hydroxylated α-cristobalite SiO2(101) (single silanols, 4.9 OH/nm²), reaction O-B(OiPr)2* + H2O → O-B(OH)(OiPr)* + iPrOH (co-reactant's ligand exchange; following O-H* + B(OiPr)3 → O-B(OiPr)2* + iPrOH; the grafted B is bonded to one O of the surface), 1.63 nm² cell; r²SCAN+rVV10 (remark: this method missed its lab check on barriers); E_act (adsorbed reactants → TS): 0.71 eV; transition-state energy relative to the separated reactants: 0.04 eV; E(TS) − E(adsorbed products): 0.45 eV; overall Ea (max. rise from any state to a later state, incl. desorption): 1.21 eV